## ZrSn₃S₈, 2D form, ε_biax = -1.2% in plane
DFT (PBEsol) results
reciprocal of the direction-averaged inverse hole effective mass: 0.336 m0
strain energy per atom: 3.206 meV/atom
average in-plane stress (tensile positive): -1.106 N/m

## orthorhombic RuTaO₄ [Cmmm, No. 65], at 5 GPa
PET-OMat-S (machine-learned potential) results
volume: 11.2 Å3/atom

## orthorhombic Ta₂W₃Ge₂Si₈ [Fmm2, No. 42], (001) biaxial strain, ε = +2%
DFT (r2SCAN) results
d_max from Ta to its first coordination shell: 2.723 Å
strain along the (001) plane normal: -0.706 %

## orthorhombic HCoO₂ [Cmcm, No. 63]
DFT (PBEsol) results
formation energy from the elements: -1.13 eV/atom

## rhombohedral ScLaBiFeO₆ [R3, No. 146], (0001) biaxial strain, ε = +0.8%
DFT (PBEsol) results
remark: doubtful
effective mass of electrons: 3.02 m0

## tetragonal Ni₂CoPd [P4/mmm, No. 123]
DFT (PBE) results
volume: 12.1 Å3/atom

## rhombohedral CuBiNH [R3m, No. 160]
rev-vdW-DF2 results
volume: 13.8 Å3/atom

## Cu4SnBi10 [R3m]
LAK results
remark: doubtful: it includes the strain energy of another functional's geometry
formation energy from the elements: 0.27 eV/atom

## 4H-SnS₂, (0001) biaxial strain, ε = +1.6%
r2SCAN+D3(BJ) results
calculated lowest direct band-gap energy E_dir: 1.676 eV
measured: unstrained SnS2 (CdI2 type (C6), P-3m1): smallest direct gap = 2.88 eV (direct transition, optical absorption)

## tetragonal SrCaCu₂O₄ [I4/mmm, No. 139], (001) biaxial strain, ε = +0.5%
DFT (PBE) results
density of states N(E) averaged over approximately EF ± 0.2 eV: 0.193 states/eV per atom
strain energy per atom: 0.456 meV/atom

## Bi₃SbTe₆, 2D form, uniaxial strain of +1% parallel to the shortest primitive vector
DFT (PBEsol) results
CBM depth below vacuum: 4.50 eV

## monoclinic EuZnAlP₂ [P2₁/m, No. 11]
SevenNet-0 (machine-learned potential) results
remark: without LO-TO splitting
maximum zone-center phonon frequency (no LO-TO splitting): 318 cm⁻¹

## hexagonal TaCrAlC [P6₃mc, No. 186]
DFT (PBE) results
density of states N(E) averaged over approximately EF ± 0.2 eV: 0.545 states/eV per atom

## hexagonal Y₂InP₃ [P6̄m2, No. 187]
DFT (PBE) results
density of states N(E) averaged over approximately EF ± 0.2 eV: 0.202 states/eV per atom

## rutile (TiO₂)
hybrid DFT (HSE06) results
calculated lowest direct band-gap energy E_dir: 3.372 eV
measured: smallest direct gap = 3.2 eV (rutile)

## trigonal NbGe₂Sb [P3m1, No. 156]
r2SCAN+D3(BJ) results
volume: 24.3 Å3/atom